Calculated properties

Crystal & Space group & Case & Method & Remark & Relaxation energy (charge 0, from the geometry of charge -1) [eV] & Huang Rhys factor (charge 0, from the geometry of charge -1) & Effective phonon energy (charge 0, along the 0/-1 configuration coordinate) [meV] & Relaxation energy (charge -1, from the geometry of charge 0) [eV] & Huang Rhys factor (charge -1, from the geometry of charge 0) & Effective phonon energy (charge -1, along the 0/-1 configuration coordinate) [meV] \\
\hline
monoclinic hafnia & P2$_{1}$/c & vacant O site next to Sc on the Hf site, O site with 4 Hf ligands, mean bond length 2.20 Å, net spin moment 1 μB when the charge is 0 and 0 μB when it is -1, metastable geometry at charge 0 & HISS & such values missed their lab check & 1.05 & 31 & 28 & 1.04 & 30 & 29 \\